Computed values

With r2SCAN with HSE06's shift, we obtain for amorphous Si–B–Zn–Al–O (18.8 at.% Si, 8.3 at.% B, 6.8 at.% Zn, 3.8 at.% Al and 62.4 at.% O) (remark: a learned potential made the glass) a calculated optical band gap (Tauc) of 5.40 eV and a n at 633 nm of 1.511.

With r2SCAN+rVV10, we obtain for amorphous AsTeSe (atomic ratio As:Te:Se = 5:62:33) (remark: a learned potential made the glass) a material density of 5.261 g/cc, a Young's modulus of 15.9 GPa, a mean number of nearest neighbours of 2.19, an average distance between bonded atoms of 2.665 Å and a ΔE_form of 0.0977 eV per atom.

Calculations on amorphous Co37B35Fe28 with r2SCAN meta-GGA (remark: a learned potential made the glass) yield a material density of 7.530 g/cc, a mean number of nearest neighbours of 11.8, an average distance between bonded atoms of 2.349 Å and a ΔE_form of -0.0478 eV per atom.

Calculations on amorphous Si–Al–Ca–O–N (26.2 at.% Si, 9.5 at.% Al, 4 at.% Ca, 39.2 at.% O and 21.1 at.% N) with r2SCAN+rVV10 (remark: a learned potential made the glass) yield a material density of 2.767 g/cc, a Young's modulus of 127 GPa, a cation coordination number (mean) of 4.30, an average distance between bonded atoms of 1.830 Å and a ΔE_form of -2.34 eV per atom.